Simulation summary

Task: estimate the r²SCAN molecular dynamics result for the recoil ejection of SiBr from the surface of surface formed when 3.4 Br atoms per nm² are added to clean Si(100) with p(2×2) dimer buckling (kick along the outward normal to the group SiBr as a whole, which has 3 Si-Si bonds to the surface and whose Si lies 2.08 Å below the highest atom, 1.18 nm² cell at 0 K, one trajectory after a recoil of 17.28 eV).
Answer: force pulling the SiBr fragment back toward the surface at 9.41 fs 3.34 eV/Å, force pulling the SiBr fragment back toward the surface at 19.28 fs 4.50 eV/Å, force pulling the SiBr fragment back toward the surface at 29.45 fs 3.64 eV/Å, force pulling the SiBr fragment back toward the surface at 40.01 fs 2.10 eV/Å, force pulling the SiBr fragment back toward the surface at 52.92 fs 1.76 eV/Å and force pulling the SiBr fragment back toward the surface at 64.63 fs 1.51 eV/Å